Calculated properties

1. TiAlSe (P4/nmm): MACE-MPA-0 (machine-learned potential) formation energy -0.67 eV/atom
2. CaNiGeSi2 (I4mm): DFT-PBEsol formation energy -0.54 eV/atom